Calculated properties

Within rev-vdW-DF2, NiCl2 on Ni/Si-terminated NiSi(111) in the presence of preadsorbed N(CH3)2 (3.5 × 10¹⁴ cm⁻²) (slab area 1.16 × 10⁻¹⁴ cm² per cell) (remark: the layer rearranges into a higher form than its reference, and a lower one may exist; it may split as it lands) is found to have a shortest Ni–Si bond length between adsorbate and surface of 2.26 Å, a minimum Ni-Ni bond length between adsorbate and surface of 2.53 Å, a shortest Cl–Ni bond length between adsorbate and surface of 2.51 Å, a shortest Cl–Si bond length between adsorbate and surface of 2.16 Å and a longest nickel-chlorine bond length in the adsorbate of 2.56 Å.
NiCl adsorbed on a silicon-terminated NiSi2(111) slab precovered with 7.8 hydrogen atoms per nm² (slab area 1.15 × 10⁻¹⁴ cm² per cell) was studied in rev-vdW-DF2 (remark: an adsorbed state may be short-lived), where its shortest Ni–Si bond length between adsorbate and surface equals 2.19 Å, its minimum Ni-Ni bond length between adsorbate and surface equals 2.55 Å and its Ni-Cl bond length of the adsorbed species equals 2.17 Å.